Simulation summary

polar orthorhombic zirconia, rhenium-on-zirconium substitution, 1 out of 8 | r²SCAN (remark: doubtful) | substitution energy 7.76 eV
cubic La-Pt-Zn compound LaPt4Zn in F-43m, copper-on-platinum substitution, 1 out of 16 | r²SCAN | substitution energy 0.47 eV
tetragonal tungsten digermanide in I4/mmm, platinum-on-tungsten substitution, 1 out of 9 | revTPSS (remark: doubtful: it includes the strain energy of another functional's geometry) | substitution energy 0.92 eV
Zr5Ge4 in P63/mcm, Nb substituting for Zr (8-fold site), 1 in 20 | PET-MAD-S 1.6 (machine-learned potential) | substitution energy 0.57 eV
rhombohedral Sb2Se2Te in R-3m, palladium-on-antimony substitution, 1 out of 14 | r2SCAN+rVV10 (remark: doubtful) | substitution energy 0.38 eV
orthorhombic ordered LaPd2In0.5Al1.5 in C222, cadmium-on-aluminum substitution (5-fold site), 1 out of 9 | r²SCAN | substitution energy 0.86 eV
monoclinic Sb8Se3 in C2/m, sulfur-on-selenium substitution (3-fold site), 1 out of 9 | r2SCAN+rVV10 (remark: doubtful: it includes the strain energy of another functional's geometry) | substitution energy 0.02 eV
3R-copper aluminum oxide, beryllium-on-aluminum substitution, 1 out of 7 | HSE06 (remark: doubtful: it includes the strain energy of another functional's geometry) | substitution energy 3.50 eV